Compound; System; Method; Remark; Result
heavily doped SiGe (F-43m) with 0.926% substitution of Si by B ([B] = 2.2×10²⁰ cm⁻³); ordered alloy, neutral dopants in a periodic supercell, undoped r2SCAN lattice parameters, without SOC; TASK on r²SCAN geometries; not checked against measurements; dopant scattering potential for holes (rms matrix element times cell volume, between states 0.38 Å⁻¹ apart and 0.14 eV from the band edge) 50 eV Å³
amorphous 2:1:1 indium-gallium-zinc oxide; "O atom (neighbours Ga at 2.02 Å (which has 6 O), In at 2.14 Å (4 O), In at 2.27 Å (5 O), In at 2.32 Å (4 O); 2.91 Å from the defect) at an O vacancy (charge +1; the missing O was bonded to 4 In; nearest metals In at 1.9 Å, In at 2.3 Å, In at 2.5 Å, In at 2.7 Å and In at 3.6 Å)"; HSE06 on r²SCAN geometries; "a learned potential made the glass; this form is never the stable one in HSE06"; "net s spin on the atom (in its PAW sphere) 0.005 electrons; net p spin on the atom (in its PAW sphere) 0.043 electrons"